amorphous HfO2 with 6.7 OH per nm², tris(cyclopentadienyl)lanthanum adsorbed on a full inhibitor layer of aniline (bound by aniline + OH* → C6H6N* + H2O; 4.2 per nm²), less one molecule per cell,, 1.19 nm² cell, gas at 10 Pa by transition-state theory on rev-vdW-DF2//r²SCAN+rVV10 (remark: not checked against measurements; one patch of a glass that a learned potential made; with estimated vibrations) -> lg θeq for molecular adsorption at 250 °C, with no reactions considered -7.1